Calculated properties

F-43m CdSe(100) on P-4m2 InGaSb2(001) [zincblende (100)], fit 4 by r2SCAN+rVV10 (remark: not checked against measurements) → valence band lineup (CdSe measured from InGaSb2) -1.10 eV, conduction band lineup (CdSe measured from InGaSb2) -0.04 eV
P63mc InN(10-10) on Pna21 ZnGeN2(010) by r2SCAN+rVV10 with HSE06 band edges → valence band lineup (InN measured from ZnGeN2) 0.42 eV, conduction band lineup (InN measured from ZnGeN2) -2.16 eV
enargite-type Cu3PSe4 (010)/orthorhombic Rb2Se3 (110) interface by r2SCAN+rVV10 with HSE06 band edges → valence band lineup (Cu3PSe4 measured from Rb2Se3) 0.44 eV, conduction band lineup (Cu3PSe4 measured from Rb2Se3) -0.03 eV
tetragonal InPS4 (100)/orthorhombic AlInN2 (100) [wurtzite (11-20)] interface by r2SCAN+rVV10 with HSE06 band edges → valence band lineup (InPS4 measured from AlInN2) -0.53 eV, conduction band lineup (InPS4 measured from AlInN2) 0.42 eV
tetragonal CdSnAs2 (101)/chalcopyrite ZnSnSb2 (101) interface by r2SCAN+rVV10 with HSE06 band edges (remark: not checked against measurements) → valence band lineup (CdSnAs2 measured from ZnSnSb2) -0.48 eV, conduction band lineup (CdSnAs2 measured from ZnSnSb2) -0.65 eV
ferroelectric orthorhombic ZrO2 (110)/cubic GaSb (110) interface by r2SCAN+rVV10 with HSE06 band edges → valence band lineup (ZrO2 measured from GaSb) -4.23 eV, conduction band lineup (ZrO2 measured from GaSb) 0.65 eV
orthorhombic Ba2ZnAs2 (010)/monoclinic LuNbO4 (110) interface by r2SCAN+rVV10 with HSE06 band edges → valence band lineup (Ba2ZnAs2 measured from LuNbO4) 3.56 eV, conduction band lineup (Ba2ZnAs2 measured from LuNbO4) -0.53 eV
cubic CuBr (110)/cubic GaP (110) interface by r2SCAN+rVV10 with HSE06 band edges (remark: not checked against measurements) → valence band lineup (CuBr measured from GaP) -0.17 eV, conduction band lineup (CuBr measured from GaP) -0.20 eV